At the LAK level, monoclinic Ga2AlPSe3 (#8) (cell parameters taken from Ga2AlAsSe3) shows a calculated band gap of 1.1 eV.
According to sX-LDA, monoclinic Ga2Se3 (strained +3.6% in shear between [100] and [010]) has a calculated smallest direct gap of 1.752 eV. Experimentally, unstrained Ga2Se3 (β, Cc) has a band gap of 1.98 eV (300 K, electrical).
At the DFT (r2SCAN) level, monoclinic Mg2Cu3ZnO6 (#6) (remark: doubtful: a missing or small moment may come from starting with too little spin, or none) shows a density of states within about 0.4 eV of the Fermi level of 0.269 states/eV per atom.
At the mBEEF level, rhombohedral Ti2W2C3 (#160) shows a density of states within about 0.2 eV of the Fermi level of 0.446 states/eV per atom.